amorphous Si2N2O, reaction Si-O + HBr → Si-Br + H-O of one molecule with one Si-O bond, at one 1.63 Å bond picked for a low transition state and for a low product, with the attacked Si bonded to 3 O and 1 N, and the leaving O to 2 Si at an angle of 120° to the bond by r²SCAN+rVV10 (remark: this method missed its lab check on reaction energies; a learned potential made the glass; the attacked bond doesn't fully break) -> change in Gibbs free energy on reaction at 1 bar per gaseous species and 25 °C 0.46 eV, change in Gibbs free energy on reaction at 1 bar per gaseous species and 400 °C 1.07 eV, change in Gibbs free energy on reaction at 1 bar per gaseous species and 900 °C 1.86 eV